| formula | case | functional | remark | log₁₀ of the upper-bound high-pressure-limit rate coefficient in s⁻¹ at 200 °C | log₁₀ of the upper-bound high-pressure-limit rate coefficient in s⁻¹ at 300 °C | log₁₀ of the upper-bound high-pressure-limit rate coefficient in s⁻¹ at 400 °C |
|---|---|---|---|---|---|---|
| the gas-phase reaction YCp2H → YCp2 + H | - | a collision-limit estimate on PBE0-D3(BJ) | not checked against measurements | -16.8 | -11.1 | -7.0 |
| gas-phase reaction TeCl(NCO) → TeCl + NCO | - | a collision-limit estimate on ωB97M-V//PBE0-D3(BJ) | not checked against measurements; spin-orbit coupling is treated only roughly | -9.4 | -4.8 | -1.6 |
| gas-phase reaction GaCl2(NMe2) → GaCl(NMe2) + Cl | - | a collision-limit estimate on ωB97M-V//PBE0-D3(BJ) | not checked against measurements | -29.5 | -21.4 | -15.6 |
| the gas-phase reaction WCl5(NH2) → WCl5 + NH2 | - | a collision-limit estimate on CCSD(T)//PBE0-D3(BJ) | not checked against measurements; spin-orbit coupling is treated only roughly | -6.2 | -2.0 | 1.0 |
| gas-phase reaction WCl5(thf) → WCl5 + THF | thf: tetrahydrofuran | a collision-limit estimate on ωB97M(2)//PBE0-D3(BJ) | not checked against measurements; spin-orbit coupling is treated only roughly | 7.5 | 9.4 | 10.8 |
| gas-phase reaction YCp2(nPr) → YCp2 + nPr | - | a collision-limit estimate on CCSD(T)//PBE0-D3(BJ) | not checked against measurements; the program warned about an electronic state | -11.3 | -5.8 | -1.9 |
| the gas-phase reaction AuMe(py) → AuMe + pyridine | py: pyridine | a collision-limit estimate on PBE0-D3(BJ) | not checked against measurements | 2.9 | 5.5 | 7.2 |
| gas-phase reaction [GaCl2(OAc)]2 → 2 GaCl2(OAc) | - | a collision-limit estimate on r²SCAN-D4//PBE0-D3(BJ) | not checked against measurements | 9.3 | 11.3 | 12.7 |
| gas-phase reaction Ga(dmamp) → Ga + dmamp | dmamp: 1-dimethylamino-2-methyl-2-propoxo | a collision-limit estimate on PBE0-D3(BJ) | not checked against measurements | -27.4 | -19.6 | -14.1 |
| the gas-phase reaction SeCl(NMe2) → SeCl + NMe2 | - | a collision-limit estimate on ωB97M-V//PBE0-D3(BJ) | not checked against measurements | -6.2 | -1.9 | 1.1 |
| the gas-phase reaction NbBr2 → NbBr + Br | - | a collision-limit estimate on ωB97M(2)//PBE0-D3(BJ) | not checked against measurements | -32.3 | -23.9 | -17.9 |
| gas-phase reaction Cr(C6H6)2 → Cr(C6H6) + C6H6 | - | a collision-limit estimate on r²SCAN-D4//PBE0-D3(BJ) | not checked against measurements | -4.9 | -0.2 | 3.0 |